OsAl (Pm-3m), 0.2 at.% excess Al by PBEsol + transition-state theory with r²SCAN vibrations (remark: the same calculation in r2SCAN missed its lab check on diffusion in compounds; a lower path may exist) → activation energy for net-transport (non-tracer) diffusion of whole formula units at 300 °C 3.95 eV, log10 of the mass-transport (not tracer) diffusion coefficient of whole formula units in cm²/s at 100 °C -57.3, log10 of the mass-transport (not tracer) diffusion coefficient of whole formula units in cm²/s at 300 °C -38.7, log10 of the mass-transport (not tracer) diffusion coefficient of whole formula units in cm²/s at 400 °C -33.5
tantalum disilicide (TaSi2) (P6222), stoichiometric crystal by RPBE + transition-state theory with r²SCAN vibrations (remark: the same calculation in r2SCAN missed its lab check on diffusion in compounds; a lower path may exist) → local Arrhenius slope −kB ∂ln D/∂(1/T) at 300 °C for net-transport, non-tracer D of whole formula units along c 5.13 eV, common logarithm of the c-axis net-transport diffusivity (not the tracer value) of whole formula units in cm²/s at 100 °C -69.4, common logarithm of the c-axis net-transport diffusivity (not the tracer value) of whole formula units in cm²/s at 300 °C -45.2, common logarithm of the c-axis net-transport diffusivity (not the tracer value) of whole formula units in cm²/s at 400 °C -38.5
TiSi2 (Fddd), stoichiometric crystal, with a the shortest axis and c the longest by RPBE + transition-state theory with r²SCAN vibrations (remark: the same calculation in r2SCAN missed its lab check on diffusion in compounds; leaves out a mechanism that could be faster; a lower path may exist) → Ea of the formula-unit net-transport diffusivity (not tracer) at 300 °C, ∥ b 4.78 eV, lg(D∥b/(cm²/s)) for net, non-tracer transport of complete formula units, T = 100 °C -62.4, lg(D∥b/(cm²/s)) for net, non-tracer transport of complete formula units, T = 300 °C -39.9, lg(D∥b/(cm²/s)) for net, non-tracer transport of complete formula units, T = 400 °C -33.6
PtAl (P213), 0.2 at.% excess Al by r²SCAN + transition-state theory with r²SCAN vibrations (remark: this method missed its lab check on diffusion in compounds; a lower path may exist) → activation energy for net-transport (non-tracer) diffusion of whole formula units at 300 °C 2.75 eV, log10 of the mass-transport (not tracer) diffusion coefficient of whole formula units in cm²/s at 100 °C -41.9, log10 of the mass-transport (not tracer) diffusion coefficient of whole formula units in cm²/s at 300 °C -28.9, log10 of the mass-transport (not tracer) diffusion coefficient of whole formula units in cm²/s at 400 °C -25.3, D0 for net transport of whole formula units (not tracer) 2e-05 cm²/s, formula-unit diffusion activation volume for net mass transport, not tracer diffusion 0.98 atomic volumes